{"compound": "anatase titania", "system": "aluminum substitutional on titanium, charge 0, spin 1/2, about Cs symmetry, nucleus: Ti with 6 O at 1.84 to 2.07 Å, 2.07 Å from the atom with the most spin", "method": "PBEsol on HSE06 geometries", "remark": "a lower, rearranged state exists", "isotropic ⁴⁷Ti hyperfine coupling a [MHz]": 2.67, "axial ⁴⁷Ti hyperfine coupling b (A∥ = a + 2b) [MHz]": -0.15, "quadrupole coupling eQVzz/h of ⁴⁷Ti [MHz]": 15.8, "net spin on the atom (in its Voronoi cell) [electrons]": -0.022}
{"compound": "tetragonal strontium titanium oxide", "space_group": "I4/mcm", "system": "titanium vacancy, charge -3, spin 1/2, about C1 symmetry, nucleus: Ti with 6 O at 1.86 to 2.06 Å, 1.94 Å from the atom with the most spin", "method": "r2SCAN on HSE06 geometries", "remark": "this charge is never the stable one; some of the distortion may be the host's own; in a test radical the isotropic part was over 25% off the all-electron value", "isotropic ⁴⁷Ti hyperfine coupling a [MHz]": 5.73, "axial ⁴⁷Ti hyperfine coupling b (A∥ = a + 2b) [MHz]": -0.54}